According to r2SCAN, Ba3Pd2Ag7 (R-3m) has a Ba 5d partial density of states at the Fermi level per eV per Ba atom of 0.87, a Pd 4d partial density of states at the Fermi level per eV per Pd atom of 0.18 and an Ag 4d partial density of states at the Fermi level per eV per Ag atom of 0.066. According to r2SCAN, hexagonal Ca$_{5}$La (P$\bar{6}$2m, hexagonal) has a Ca 3d partial density of states at the Fermi level per eV per Ca atom of 0.54, a La 5d partial density of states at the Fermi level per eV per La atom of 1.16 and a La 4f partial density of states at the Fermi level per eV per La atom of 0.053. At the r2SCAN+rVV10 level, Ba2AuTe3 (Cmcm) shows a Ba 5d partial density of states at the Fermi level per eV per Ba atom of 0.11, an Au 5d partial density of states at the Fermi level per eV per Au atom of 0.30, a Te 5s partial density of states at the Fermi level per eV per Te atom of 0.006 and a Te 5p partial density of states at the Fermi level per eV per Te atom of 0.66. At the r2SCAN level, tetragonal Y$_{2}$Zn$_{7}$Al (P$\bar{4}$m2, tetragonal) shows an Y 4d partial density of states at the Fermi level per eV per Y atom of 1.11, a Zn 3d partial density of states at the Fermi level per eV per Zn atom of 0.011 and an Al 3p partial density of states at the Fermi level per eV per Al atom of 0.31. According to r2SCAN, trigonal BaCaPd$_{2}$Ga$_{2}$ (P$\bar{3}$m1, trigonal) has a Ba 5d partial density of states at the Fermi level per eV per Ba atom of 0.50, a Ca 3d partial density of states at the Fermi level per eV per Ca atom of 0.31, a Pd 4d partial density of states at the Fermi level per eV per Pd atom of 0.16, a Ga 4s partial density of states at the Fermi level per eV per Ga atom of 0.045 and a Ga 4p partial density of states at the Fermi level per eV per Ga atom of 0.72. According to r2SCAN, hexagonal Sr$_{2}$LaPd$_{9}$ (P6$_{3}$/mmc, hexagonal) has a Sr 4d partial density of states at the Fermi level per eV per Sr atom of 0.12, a La 5d partial density of states at the Fermi level per eV per La atom of 0.27, a La 4f partial density of states at the Fermi level per eV per La atom of 0.026 and a Pd 4d partial density of states at the Fermi level per eV per Pd atom of 0.56. According to r2SCAN, tetragonal Ni$_{15}$IrZn$_{4}$ (P4/mmm, tetragonal) has a Ni 3d partial density of states at the Fermi level per eV per Ni atom of 0.72, an Ir 5d partial density of states at the Fermi level per eV per Ir atom of 0.88 and a Zn 3d partial density of states at the Fermi level per eV per Zn atom of 0.018. According to r2SCAN, Mg3Rh4B2 (P2/m) has a Rh 4d partial density of states at the Fermi level per eV per Rh atom of 0.41 and a B 2p partial density of states at the Fermi level per eV per B atom of 0.17. At the r2SCAN level, orthorhombic Y$_{3}$Cu (Immm, orthorhombic) shows an Y 4d partial density of states at the Fermi level per eV per Y atom of 1.01 and a Cu 3d partial density of states at the Fermi level per eV per Cu atom of 0.15. At the r2SCAN level, tetragonal CoNi$_{2}$CuN (P4/mmm, tetragonal) shows a Co 3d partial density of states at the Fermi level per eV per Co atom of 0.71, a Ni 3d partial density of states at the Fermi level per eV per Ni atom of 0.74, a Cu 3d partial density of states at the Fermi level per eV per Cu atom of 0.16 and a N 2p partial density of states at the Fermi level per eV per N atom of 0.19. At the r2SCAN level, monoclinic Ti$_{2}$TeS$_{2}$ (P2$_{1}$/m, monoclinic) shows a Ti 3d partial density of states at the Fermi level per eV per Ti atom of 0.81, a Te 5s partial density of states at the Fermi level per eV per Te atom of 0.003, a Te 5p partial density of states at the Fermi level per eV per Te atom of 0.11 and a S 3p partial density of states at the Fermi level per eV per S atom of 0.066. According to r2SCAN, orthorhombic Sc$_{5}$Rh$_{6}$In (Cmmm, orthorhombic) has a Sc 3d partial density of states at the Fermi level per eV per Sc atom of 0.19, a Rh 4d partial density of states at the Fermi level per eV per Rh atom of 0.15, an In 5s partial density of states at the Fermi level per eV per In atom of 0.025 and an In 5p partial density of states at the Fermi level per eV per In atom of 0.25. At the r2SCAN level, tetragonal Cr$_{2}$CoNi$_{9}$ (P4/mmm, tetragonal) shows a Cr 3d partial density of states at the Fermi level per eV per Cr atom of 1.53, a Co 3d partial density of states at the Fermi level per eV per Co atom of 1.79 and a Ni 3d partial density of states at the Fermi level per eV per Ni atom of 1.00. At the r2SCAN level, 2H-CaGe$_{2}$ shows a Ca 3d partial density of states at the Fermi level per eV per Ca atom of 0.070, a Ge 4s partial density of states at the Fermi level per eV per Ge atom of 0.027 and a Ge 4p partial density of states at the Fermi level per eV per Ge atom of 0.060. According to r2SCAN, tetragonal YRhSi (P4/nmm, tetragonal) has an Y 4d partial density of states at the Fermi level per eV per Y atom of 0.64, a Rh 4d partial density of states at the Fermi level per eV per Rh atom of 0.21 and a Si 3p partial density of states at the Fermi level per eV per Si atom of 0.25. At the r2SCAN level, tetragonal Mg$_{2}$Zn$_{2}$Al (P4/mbm, tetragonal) shows a Zn 3d partial density of states at the Fermi level per eV per Zn atom of 0.009 and an Al 3p partial density of states at the Fermi level per eV per Al atom of 0.57.